compound & space group & case & functional & remark & result & lab value \\
\hline
β-GaAlO3(001) & C2/m & 11.2 Å thin film & PBE+D4 & doubtful: it includes the strain energy of another functional's geometry & surface energy 2.4 J/m² & - \\
MoCo2B4 & - & (001) film, about 12 Å thick, with Ni for the outermost Co & r2SCAN meta-GGA & - & density of states within about 0.2 eV of the Fermi level 0.246 states/eV per atom & - \\
Bi2Se & P-3m1 & neutral V_Bi center (site 2 of 4), supercell size: 36 atoms & DFT-LDA & doubtful & density of states within about 0.4 eV of the Fermi level 0.455 states/eV per atom & - \\
BiSbSTe2 & R3m & sheet, 2 layers & HSE06@PBE & doubtful & electron affinity 4.2 eV & - \\
sphalerite-type cadmium selenide & - & neutral V_Se center, supercell size: 32 atoms & HSE06@PBE & - & theoretical widest gap near the Fermi level 2.231 eV; theoretical gap between filled and empty levels 2.231 eV & undoped CdSe (zincblende, F-43m): band gap = 1.7 eV (300 K) \\
wolframite-type ScNbO4 & P2/c & (001) surface, 10.1 Å film & DFT (PBE) & - & ionization energy 6.7 eV & - \\
rutile TiO2 & P42/mnm & (001) surface, 7.4 Å film & PBE+U & - & electron affinity 3.6 eV & TiO2 (rutile, P42/mnm): electron affinity = 4 eV (single crystal, vacuum-reduced n-type, derived using Au work function 4.9 eV, Au Schottky barrier height) \\
HfZrPtS6 & - & neutral V_Hf center in a sheet, supercell size: 36 atoms & DFT (PBE) & - & electron affinity 6.3 eV & - \\
SnSi11 & P-4m2 & neutral Sn_Si center (site 1 of 6), 24-atom supercell, Sn-rich conditions & DFT (PBEsol) & - & formation energy 0.6 eV & - \\
HfZrO4 & Pmmn & (100) surface, 3.5 Å film & SevenNet-l3i5 (machine-learned potential) & - & surface energy 0.8 J/m² & - \\
ordered Sn0.0625Ge0.0625Si0.875 & Cm & neutral V_Si center (site 5 of 10), supercell size: 32 atoms & r2SCAN meta-GGA & doubtful & net spin moment of the cell 0.195 μB; largest spin moment on one atom 0.032 μB & - \\
ordered Ge1.5Si1.5N4 & R3 & - & HSE06 hybrid DFT & - & theoretical widest gap near the Fermi level 4.661 eV; theoretical gap between filled and empty levels 4.661 eV & - \\